Simulation summary

compound & system & method & remark & result \\
\hline
Rh(acac)(cod) adsorbed on Rh(211) precovered with 11.2 B per nm² & 1.78 nm² cell, acac: acetylacetonate, cod: 1,5-cyclooctadiene & rev-vdW-DF2 & the surface itself rearranges & net Bader charge on the adsorbate -0.66 e; work function change on adsorption -1.08 eV; highest harmonic wavenumber of the adsorbate 3033 cm-1 \\
Ir(C2H4)Cp adsorbed on Ir(211) precovered with 4.4 CO per nm² & A = 1.82 nm² & rev-vdW-DF2 & - & net Bader charge on the adsorbate 0.00 e; work function change on adsorption -0.66 eV; highest harmonic wavenumber of the adsorbate 3133 cm-1 \\
Ti(NMe2)4 adsorbed on Ge(100)-(2×1), with one H on each dimer atom & undissociated, 0.78 molecules/nm² & r2SCAN+rVV10 & - & net Bader charge on the adsorbate 0.00 e; vacuum level shift on adsorption -0.27 eV \\
Al(C2H5)3 adsorbed on Al/Ni-terminated NiAl(110) precovered with 1.2 iPr-amd per nm² & 1.64 nm² cell, iPr-amd: N,N'-diisopropylacetamidinate & rev-vdW-DF2 & the layer rearranges into a higher form than its reference, and a lower one may exist & net Bader charge on the adsorbate 0.06 e; work function change on adsorption 0.08 eV; highest harmonic wavenumber of the adsorbate 2979 cm-1 \\
RuCl4/RuAl(100) (Al termination, C2H5 precoverage 4.7 nm⁻²) & supercell area of 1.07 nm² & rev-vdW-DF2 & the layer rearranges into a higher form than its reference, and a lower one may exist & net Bader charge on the adsorbate -2.59 e; work function change on adsorption 0.64 eV; highest harmonic wavenumber of the adsorbate 350 cm-1 \\
adsorbed CHNH on Al-terminated Ni$_2$Al$_3$(10$\bar{1}$1) & - & rev-vdW-DF2 & - & net Bader charge on the adsorbate -2.23 e; work function change on adsorption (one adsorbate per 1.21 nm²) -0.24 eV; highest harmonic wavenumber of the adsorbate 3358 cm-1 \\
SiH3SiH2SiH2 adsorbed on Si-terminated tetragonal MoSi2(112) precovered with 8.1 Cl per nm² & 1.24 nm² cell & rev-vdW-DF2 & the surface itself rearranges; the layer rearranges into a higher form than its reference, and a lower one may exist; the layer has a lower arrangement that the search missed; may include a further rebuilding of the surface & net Bader charge on the adsorbate 0.22 e; work function change on adsorption -0.30 eV; highest harmonic wavenumber of the adsorbate 2172 cm-1 \\
AlH(CH3) adsorbed on Al/Sc-terminated Al3Sc(111) precovered with 5.2 I per nm² & 1.16 nm² cell & rev-vdW-DF2 & - & net Bader charge on the adsorbate 0.11 e; work function change on adsorption 0.00 eV; highest harmonic wavenumber of the adsorbate 3019 cm-1 \\
BOC(CH$_3$)(CHC(CH$_3$)(O)) on Mo(111) & - & rev-vdW-DF2 & - & net Bader charge on the adsorbate -1.57 e; work function change on adsorption (one adsorbate per 1.2 nm²) -0.37 eV; highest harmonic wavenumber of the adsorbate 3049 cm-1 \\
RuCl4 on Si/Ru(0001) at an Si precoverage of 11.8 atoms/nm² & supercell area of 1.02 nm² & rev-vdW-DF2 & it may split as it lands; the layer has a lower arrangement that the search missed & net Bader charge on the adsorbate -2.36 e; work function change on adsorption -0.40 eV; highest harmonic wavenumber of the adsorbate 289 cm-1 \\
SiH$_2$Cl$_2$(ads) on the clean (001) surface of tetragonal W$_2$N isotypic with β-Mo$_2$N & undissociated, 0.68 molecules/nm² & r2SCAN+rVV10 & the surface is metastable, as it has a lower form; at best metastable, as a reacted form is lower in r2SCAN+rVV10 & net Bader charge on the adsorbate -0.09 e; work function change on adsorption -0.61 eV \\
atomic Cl adsorbed on Ni/Si-terminated NiSi(111) precovered with 1.9 (EtCp) per nm² & A = 1.54 nm² & rev-vdW-DF2 & - & net Bader charge on the adsorbate -0.75 e; work function change on adsorption 0.17 eV; highest harmonic wavenumber of the adsorbate 298 cm-1 \\
Pt(CO) on PtSi(011) (axes b < a < c), Si termination, precovered with 12.7 Pt per nm² & A = 1.58 nm² & rev-vdW-DF2 & the surface itself rearranges; the layer rearranges into a lower form than its reference; the layer is metastable & net Bader charge on the adsorbate -0.15 e; work function change on adsorption 0.11 eV; highest harmonic wavenumber of the adsorbate 2027 cm-1 \\
atomic N adsorbed on Pt(111), with a quarter layer of O in fcc hollows (2×2) & coverage 0.94 per nm² & r2SCAN+rVV10 & the program warned about an electronic state; a lower site may have been missed; at best metastable, as a reacted form is lower in r2SCAN+rVV10; a bond of the surface opens & net Bader charge on the adsorbate 0.01 e; work function change on adsorption 0.01 eV; magnitude of the adsorbate's Hirshfeld spin moment 0.00 μB \\
SiH$_3$SiH$_2$SiH$_2$ on the Si-terminated tetragonal WSi$_2$(112) surface at an initial Br coverage of 6.4 atoms/nm² & A = 1.24 nm² & rev-vdW-DF2 & the surface itself rearranges; the layer rearranges into a lower form than its reference & net Bader charge on the adsorbate -0.20 e; work function change on adsorption -0.43 eV; highest harmonic wavenumber of the adsorbate 2184 cm-1 \\
SiH$_3$Cl adsorbate on the silicon-terminated (111) face of NiSi$_2$ already covered by 15.6 additional silicon atoms per square nanometer & A = 1.15 nm² & rev-vdW-DF2 & - & net Bader charge on the adsorbate -0.04 e; work function change on adsorption -0.18 eV; highest harmonic wavenumber of the adsorbate 2192 cm-1 \\